MgCd2Se2Te [P3m1], neutral H interstitial (H_i), 24-atom host supercell, chemical potentials taken from the elemental phases
functional: PBEsol+D3(BJ)
remark: doubtful: it includes the strain energy of another functional's geometry
defect formation energy: 1.54 eV

Pd4Pt5 [I4/mmm]
functional: hybrid DFT (HSE06)
theoretical band gap: 0.00 eV

Zr4TiPt [Amm2]
functional: DFT (r2SCAN)
ρ_calc: 8.263 g cm⁻³
mean nearest-neighbor separation: 2.917 angstrom
lattice constant a: 3.604 angstrom
length of lattice vector b: 4.639 angstrom
c-axis lattice parameter: 14.61 angstrom
average nearest-neighbor distance around Ti (CN = 14): 3.185 angstrom

ZnTe [P6422], Ni substituting for Zn, 1 in 12
functional: r2SCAN+rVV10
remark: doubtful: the moment doesn't fit the electron count, so bands are partly filled on this k-mesh
total magnetic moment per cell: 1.86 μB
maximum atom-resolved spin moment: 1.134 μB

Ag6SiSO8 [I4_1/amd], Ge dopant on an Ag site (Ge_Ag) (4-fold site), 1 out of 12
functional: DFT (PBEsol)
theoretical maximum bandgap in the neighbourhood of the Fermi energy: 0.303 eV
theoretical energy of the lowest unoccupied state relative to the highest occupied state: 0.000 eV

CaSnO3 [R-3], (11-20) surface plane, 11.0 Å slab
functional: SCAN+rVV10
remark: doubtful: it includes the strain energy of another functional's geometry
E_surf: 1.46 J m-2

ScAuOSe [P21], neutral Au vacancy (2-fold site), 32-atom cell
functional: r2SCAN+D3(BJ)-ATM
remark: doubtful
theoretical maximum bandgap in the neighbourhood of the Fermi energy: 1.391 eV

Au3In4 [I-43d], Hg substituting for Au, 1 in 12
functional: DFT (r2SCAN)
density of electronic states g(E) within roughly 0.4 eV on either side of the Fermi level: 0.308 states/eV per atom

alpha-V2O5
functional: r2SCAN+rVV10
E_f: -2.50 eV atom⁻¹
measured: formation enthalpy -370.6 kcal/mol, or -2.296 eV/atom (298.15 K)

Ba2Si3O8 [P2_1/c], (001) surface plane, 13.9 Å slab
functional: hybrid DFT (HSE06)
mean nearest-neighbor separation: 1.750 angstrom
distance between the top and bottom atomic planes of the slab: 12.88 angstrom
closest atom–atom distance: 1.539 angstrom

VPd2Ag [Cmmm]
functional: DFT (r2SCAN)
density of electronic states g(E) within roughly 0.4 eV on either side of the Fermi level: 0.842 states/eV per atom

Fe4Ge [I4/m], (110) surface, 13.1 Å film
functional: DFT (PBEsol)
E_surf: 3.12 J m-2

MoPd5Cu2 [Fmmm]
functional: DFT (PBEsol)
remark: doubtful: it relaxed to a cell whose proportions differ from the given one's by over 8%
cell volume per atom: 13.8 A^3/atom

TiFePt2 [P4/mmm], neutral Fe vacancy, 32-atom cell, from the pure elements
functional: PET-OMat-S (machine-learned potential)
defect formation energy: 1.28 eV

TaFeRhZn [F-43m], (110) surface plane, 8.5 Å slab
functional: DFT (r2SCAN)
density of electronic states g(E) within roughly 0.2 eV on either side of the Fermi level: 0.654 states/eV per atom
spin polarization near the Fermi level: -13.00 %
maximum atom-resolved spin moment: 2.556 μB

ordered Cd0.5Hg0.5S [P3m1], Cl dopant on a S site (Cl_S) (next to 4 Cd), 1 out of 16
functional: hybrid DFT (HSE06)
remark: doubtful: it includes the strain energy of another functional's geometry
substitutional energy: 0.46 eV